| Formula | Space group | System | measured | Theory | Static dielectric constant ε0 |
|---|---|---|---|---|---|
| BaCl2 | Pnma | -2.4% biaxial strain in the (001) plane | unstrained BaCl2 (Pnma): static permittivity 9.81 (298 K) | PBEsol | 10 |